DFT results

Task: estimate the DFT (PBEsol) result for the (001) face of beta-FeB (space group Pnma, No. 62) (9.9 Å thick film).
Answer: magnetic moment per atom 0.77 Bohr magnetons per atom